First-principles data

compound  symmetry  system  theory  remark  result
diamond cubic Si  Fd-3m  Zn on Si's site next to interstitial F, charge +1, C1 symmetry, local vibrational mode: the only one, mainly a stretch of Si-F  HSE06 at r²SCAN's lattice  -  harmonic wavenumber (64-site cell, one k-point) 766 cm-1
reaction Ru(acac)2(CO)* → Ru(acac)(CO)* + acac* on Ru(10-11)  -  acac: acetylacetonate  r²SCAN+rVV10//rev-vdW-DF2  this method puts whole depositions too far uphill  reaction energy (each species adsorbed separately) -0.83 eV
amorphous TiO2 with 4.1 OH per nm²  -  tris(acetylacetonato)ruthenium adsorbed, 1.46 nm² cell  r²SCAN+rVV10  not checked against measurements; a lower, reacted state exists; one patch of a glass that a learned potential made  molecular adsorption energy (negative if bound) -1.51 eV
Mg₂Ni₃P  R-3m  -  DFT-r2SCAN  not checked against measurements  Fermi surface area summed over both spins 29.3 Å⁻²; mean Fermi velocity 5.36 ×10⁵ m/s; density of states at the Fermi level 0.516 states/(eV atom)